r2SCAN meta-GGA run on In3Lu5 (P63/mcm) finished: formation energy = -0.45 eV per atom
r2SCAN meta-GGA run on two-layer pseudowollastonite (calcium metasilicate) finished: formation energy = -3.26 eV per atom [expt.: formation enthalpy = -377.4 kcal/mol (α (pseudowollastonite), 298 K)]
r2SCAN meta-GGA run on C15 Laves phase Rh2Ba finished: formation energy = -0.15 eV per atom
r2SCAN meta-GGA run on Fe2Zr4N (Fd-3m) finished: formation energy = -0.62 eV per atom
r²SCAN+rVV10 run on ZnGa2TeS3 (P2/m) finished: formation energy = -0.67 eV per atom
r2SCAN meta-GGA run on fergusonite gadolinium niobate finished: formation energy = -3.41 eV per atom
r²SCAN+rVV10 run on Sn4Au3Ba (P4/mmm) finished: formation energy = -0.41 eV per atom
r²SCAN+rVV10 run on InMgCuTe3 (I-42d) finished: formation energy = -0.55 eV per atom